Computed values

compound  symmetry  functional  remark  result
VMn7CN  #123  DFT (r2SCAN)  doubtful  density of electronic states g(E) within roughly 0.4 eV on either side of the Fermi level 0.816 states/eV per atom; electron spin polarization in an energy window around EF 10.56 %; largest single-site spin moment (m_max) 3.321 μB
NaSn2  #12  r2SCAN+SOC  -  density of electronic states g(E) within roughly 0.4 eV on either side of the Fermi level 0.126 states/eV per atom